Computed values

Sr3Cu2Se4 (space group C2/m), no spin
functional: DFT (r2SCAN)
density: 5.15 g cm⁻³
atomisation energy per atom: 4.17 eV atom⁻¹